First-principles data

rev-vdW-DF2 predicts that the (010) face of ordered NbAs0.5P0.5 [Imm2] (5.1 Å slab) has a mean density of states in a window of roughly ±0.2 eV centred on EF of 0.965 states/eV per atom. PBE+rVV10L predicts that YB6 (yttrium hexaboride) [Pm-3m] has a mean density of states in a window of roughly ±0.2 eV centred on EF of 0.118 states/eV per atom. DFT (PBEsol) gives the (111) face of δ-titanium(II) hydride [Fm-3m] (7.7 Å slab) a mean density of states in a window of roughly ±0.2 eV centred on EF of 0.755 states/eV per atom. DFT (PBE) gives the (110) face of B19 Mg0.5Cd0.5 (6.9 Å slab) a mean density of states in a window of roughly ±0.2 eV centred on EF of 0.418 states/eV per atom. DFT (PBE) predicts that a (110)-oriented film of LiAg (thickness ~11 Å, Y replacing the outermost Li atoms) has a mean density of states in a window of roughly ±0.2 eV centred on EF of 0.694 states/eV per atom. rev-vdW-DF2 predicts that HfSiO [P4/nmm] (remark: doubtful) has a mean density of states in a window of roughly ±0.2 eV centred on EF of 0.148 states/eV per atom. DFT (PBE) predicts that TaMoN2 [P-3m1] has a mean density of states in a window of roughly ±0.2 eV centred on EF of 0.407 states/eV per atom, an isotropic shear modulus μ (Hill approximation) of 213.2 GPa, a VRH Young's modulus of 527.9 GPa, a c11 of 543.3 GPa, a c12 of 223.3 GPa and a c13 of 185.5 GPa. DFT (PBE) predicts that the (100) face of TiVGe2 [Imm2] (4.8 Å slab) has a mean density of states in a window of roughly ±0.2 eV centred on EF of 0.894 states/eV per atom. DFT (PBEsol) gives TiSSe [P6_3mc] (remark: doubtful) a mean density of states in a window of roughly ±0.2 eV centred on EF of 0.262 states/eV per atom. PBE+rVV10L predicts that a (100) film of TaNb (about 10 Å thick ({100} on the underlying cubic axes), with Hf for the outermost Nb) (remark: doubtful) has a mean density of states in a window of roughly ±0.2 eV centred on EF of 0.954 states/eV per atom. r2SCAN meta-GGA predicts that the (010) surface of Ti2CN [C2/m] (6.0 Å film) (remark: doubtful) has a mean density of states in a window of roughly ±0.2 eV centred on EF of 0.514 states/eV per atom. r2SCAN+SOC predicts that the (11-20) face of WMo2C3 [P-6m2] (4.3 Å slab) has a mean density of states in a window of roughly ±0.2 eV centred on EF of 0.613 states/eV per atom. PW91 predicts that the (11-20) face of ordered CdS0.5Se0.5 [R-3m] (6.0 Å slab) (remark: doubtful) has a mean density of states in a window of roughly ±0.2 eV centred on EF of 0.373 states/eV per atom. DFT-LDA gives TlGaSeTe [P-3m1] a mean density of states in a window of roughly ±0.2 eV centred on EF of 0.152 states/eV per atom. PBE+D3 gives the (110) face of LaO (lanthanum monoxide) [Fm-3m] (10.8 Å slab) a mean density of states in a window of roughly ±0.2 eV centred on EF of 0.530 states/eV per atom. DFT (PBE) gives the (11-20) face of HgIn [R-3m] (9.3 Å slab) a mean density of states in a window of roughly ±0.2 eV centred on EF of 0.433 states/eV per atom. WC gives a (10-10)-oriented film of Pd (palladium) (thickness ~9 Å, Ni replacing the outermost Pd atoms) a mean density of states in a window of roughly ±0.2 eV centred on EF of 1.770 states/eV per atom, a spin polarization P close to the Fermi level of -64.27 % and a maximum site-projected spin moment of 0.848 μB. r2SCAN+D3(BJ)-ATM predicts that a sheet of PtSeTe [P3m1] (3 layers) has a mean density of states in a window of roughly ±0.2 eV centred on EF of 0.197 states/eV per atom. DFT-LDA predicts that the (010) face of ordered Sn0.5Ge0.25Si0.25 [Cm] (5.5 Å slab) (remark: doubtful) has a mean density of states in a window of roughly ±0.2 eV centred on EF of 0.537 states/eV per atom. DFT (PBEsol) gives the (100) face of ordered Ta0.25Nb0.75N [Imm2] (4.4 Å slab) a mean density of states in a window of roughly ±0.2 eV centred on EF of 0.831 states/eV per atom. DFT (PBE) gives the (100) face of PdNiAlBi [Pmn2_1] (12.5 Å slab) a mean density of states in a window of roughly ±0.2 eV centred on EF of 0.473 states/eV per atom. BLYP gives the (100) face of ZrPtSi2 [Pmn2_1] (6.1 Å slab) a mean density of states in a window of roughly ±0.2 eV centred on EF of 0.512 states/eV per atom. DFT (PBE) predicts that the (100) surface of Pt2Si [I4/mmm] (7.9 Å film) has a mean density of states in a window of roughly ±0.2 eV centred on EF of 0.540 states/eV per atom. DFT (PBEsol) predicts that ZrGe2 (zirconium digermanide) [Cmcm] has a mean density of states in a window of roughly ±0.2 eV centred on EF of 0.251 states/eV per atom. DFT (PBE) gives the (110) face of bcc elemental iron [Im-3m] (9.8 Å slab) a mean density of states in a window of roughly ±0.2 eV centred on EF of 1.126 states/eV per atom, a spin polarization P close to the Fermi level of 21.88 % and a maximum site-projected spin moment of 2.439 μB. rVV10 gives the (001) face of rock salt zirconium(IV) carbide (18.7 Å slab) a mean density of states in a window of roughly ±0.2 eV centred on EF of 0.119 states/eV per atom. DFT (PBE) predicts that the (10-10) face of Mn3Ir [P6_3/mmc] (13.4 Å slab) (remark: doubtful) has a mean density of states in a window of roughly ±0.2 eV centred on EF of 1.027 states/eV per atom. PW91 predicts that the (001) face of Fe2Co3 [I4/mmm] (14.2 Å slab) has a mean density of states in a window of roughly ±0.2 eV centred on EF of 0.652 states/eV per atom, a spin polarization P close to the Fermi level of -57.82 % and a maximum site-projected spin moment of 2.783 μB. DFT (PBEsol) predicts that fcc lanthanum metal has a mean density of states in a window of roughly ±0.2 eV centred on EF of 1.774 states/eV per atom and a Fermi velocity averaged over the Fermi surface of 4.563 10⁵ m/s. DFT (PBEsol) predicts that a (0001) film of Pb (about 15 Å thick, with Sb for the outermost Pb) has a mean density of states in a window of roughly ±0.2 eV centred on EF of 0.628 states/eV per atom. DFT (PBEsol) gives the (101) face of Ni2B (dinickel boride) [I4/mcm] (4.8 Å slab) a mean density of states in a window of roughly ±0.2 eV centred on EF of 0.514 states/eV per atom. DFT (PBE) predicts that a (0001)-oriented film of AuAg3 (thickness ~10 Å, Cu replacing the outermost Ag atoms) (remark: doubtful) has a mean density of states in a window of roughly ±0.2 eV centred on EF of 0.249 states/eV per atom.